Calculations on an O atom (bonded to 1 In, 1 Ga and 1 Zn at 1.80 to 2.10 Å) in amorphous InGaZnO4 of low density (5.24 g/cm³) (defect-free, quenched sample 3) with HSE06 on r²SCAN geometries (remark: such values missed their lab check; a learned potential made the glass) yield a quadrupole coupling C_Q of ¹⁷O of 5.73 MHz. Calculations on the gas-phase silylation Cu(acac)2 + SiH4 → Cu(SiH3)(acac) + Hacac (Hacac: acetylacetone (enol), acac: acetylacetonate) with r²SCAN-D4//ωB97X-D3(BJ) (remark: not checked against measurements) yield an activation enthalpy at 298 K (from separated reactants, doublet path) of 120.7 kJ/mol. With RPBE on rescaled r²SCAN geometries, we obtain for a freestanding nanowire (growth direction [100], diameter 0.45 nm) of tetragonal AlTi (space group No. 123) (indices of the four-atom cell, 4 atoms per repeat, as Al2Ti2) a largest atomic magnetic moment of 0.83 μB, a lowest atomic magnetic moment (negative if opposed to the largest) of -0.04 μB and a net sum of the atomic magnetic moments (per 4-atom cell) of 1.58 μB. With DFT-r2SCAN, we obtain for P_Si-Vac_Hf in zircon-type HfSiO4 (q = -1, point group C1) (remark: further local modes may be missing) a mean distance from P to 4 O neighbours (for the defect's P) of 1.540 Å, a bond length O-O (at the defect) of 1.487 Å and a net spin moment of 0 μB. Calculations on gaseous SiF3(SMe)⁺ (doublet, cation of: trifluoro(methanethiolato)silane) with ωB97X-D3(BJ) yield a Hirshfeld charge on the Si atom of 0.70 e, a Hirshfeld charge on each F atom of -0.12 e, a Hirshfeld charge on the methanethiolato ligand of 0.68 e, a Hirshfeld spin population on the Si atom of 0.04, a Hirshfeld spin population on each F atom of 0.00 and a Hirshfeld spin population on the methanethiolato ligand of 0.94. Calculations on Vac_Hf in o-HfO2 (space group No. 29) (net spin moment: 0 μB for charge -2, 1 μB for charge -3, metastable defect configuration for charge -2) with DFT-r2SCAN (remark: a lower electronic state was found; one charge is never the lowest (negative U); from an extrapolated curve; such values missed their lab check) yield a relaxation energy (charge -3, from the geometry of charge -2) of 3.80 eV and a Huang Rhys factor (charge -3, from the geometry of charge -2) of 130. With r²SCAN+rVV10, we obtain for Lu-doped wurtzite GaN with Lu on 8.33% of cation sites ((0001) film, εxx = εyy = -1%, single SQS cell (Ga44Lu4N48)) (remark: not checked against measurements) a static permittivity perpendicular to c (at fixed strain) of 9.58 and a static permittivity along c (at fixed strain) of 10.89. With PBEsol + harmonic transition-state theory on rescaled r²SCAN geometries and vibrations, we obtain for argon interstitial migration in cubic Rh (space group No. 225) (in a 1 bar argon atmosphere, treated as a dilute solid solution with no compound phases) (remark: not checked against measurements; the small cell strains the interstitial, raising its energy; the small cell strains the saddle, raising its energy) a log10 of the permeability in atoms/(m s) (100 °C) of -163.2, a log10 of the permeability in atoms/(m s) (400 °C) of -83.6 and a log10 of the permeability in atoms/(m s) (800 °C) of -46.7. Calculations on gaseous GaCpCl (name: chloro(cyclopentadienyl)gallium) with ωB97M-V//ωB97X-D3(BJ) (remark: not checked against measurements) yield an adiabatic ionization energy of 6.49 eV. Calculations on polar orthorhombic (Pca21) HfO2 with N on 3.12% of the anion sites and compensating vacancies on 1.56% of the O sites (stress-free, Hf32O61N2 cell, single domain, axis 1 the long one and 3 along the polarization as counted from fluorite) with DFT (LDA) (remark: not checked against measurements) yield a piezoelectric constant d33 of -1.8 pm/V, a piezoelectric constant d31 of -1.2 pm/V, a piezoelectric constant d32 of -1.8 pm/V, a piezoelectric constant d15 of -1.1 pm/V, a piezoelectric constant d24 of 7.6 pm/V and a piezoelectric constant d33,f of a clamped film (along c) of -2.82 pm/V. With PBE0-D3(BJ)//ωB97X-D3(BJ), we obtain for the gas-phase dissociation Rh(CO)4 → Rh(CO)3 + CO (remark: not checked against measurements) a bond dissociation energy at 0 K of 1.05 eV. With rev-vdW-DF2, we obtain for HiPr-amd adsorbed on Si-terminated CoSi2(111) (HiPr-amd: N,N'-diisopropylacetamidine) (remark: this method missed its lab check on binding energies) a harmonic free energy of adsorption at 10 Pa (200 °C) of -0.04 eV, a harmonic free energy of adsorption at 10 Pa (300 °C) of 0.27 eV and a harmonic free energy of adsorption at 10 Pa (400 °C) of 0.57 eV.